Computed values

BiLiMg [P4/nmm, tetragonal] | PET-OMat-S (machine-learned potential) (remark: without LO-TO splitting) | highest Γ-point phonon frequency: 318 cm⁻¹
TiSi2C3 [P3m1, trigonal], -1.5% biaxial strain in the (0001) plane | DFT (PBEsol) (remark: doubtful) | directional harmonic mean hole mass ⟨1/m_h*⟩⁻¹: 0.837 m_e
antiperovskite SnCa3O [Pm-3m, cubic], +2.25% uniaxial strain along [001] | DFT (PBE) (remark: without LO-TO splitting) | highest Γ-point phonon frequency: 286 cm⁻¹
GaBi (gallium bismide) [F-43m, cubic], on the lattice of GaSb | DFT (PBEsol) | compression modulus: 67 GPa
o-hafnium dioxide [Pca21, orthorhombic] | DFT (PBEsol) | lowest zone-centre optic mode frequency (negative when imaginary): 123.7 cm⁻¹ | average high-frequency dielectric constant: 5.074 | n_avg (long-wavelength limit, mean over directions): 2.252 [observed: HfO2 (phase not stated): electronic permittivity = 4 (from refractive index squared), refractive index = 1.95 (infrared)]
HfTiN2 [P-6m2], -3% biaxial strain in the (10-10) plane | r2SCAN meta-GGA | mean density of states in a window of roughly ±0.2 eV centred on E_F: 0.451 states/eV per atom | spin polarization near E_F: 26.10 % | maximum site-projected spin moment: 0.557 μB
Sn2In2Ag2Au3 [Imm2, orthorhombic] | DFT (PBEsol) (remark: doubtful: it includes the strain energy of another functional's geometry) | enthalpy of formation: -0.11 eV per atom
Bi2Na2S3Te [Cm, monoclinic], +1.6% uniaxial strain along [100] | PBE0@PBE | computed energy band gap: 2.38 eV
SiGe11 [P3m1, trigonal] | HSE06 hybrid DFT (remark: doubtful: the step to a band edge, which was taken from another method's bands, may not hold here) | computed energy band gap: 0.17 eV
AlNO4 [P3121, trigonal] | DFT (PBEsol) (remark: doubtful) | directional harmonic mean hole mass ⟨1/m_h*⟩⁻¹: 5.829 m_e
Zr2GeSiS2 [P-4m2, tetragonal], +1.6% biaxial strain in the (001) plane, other dimensions held | PET-OMat-S (machine-learned potential) (remark: without LO-TO splitting) | highest Γ-point phonon frequency: 296 cm⁻¹
GaInS2 [R3m, rhombohedral] | PBE+D3(BJ) | V/N: 23.7 Å3/atom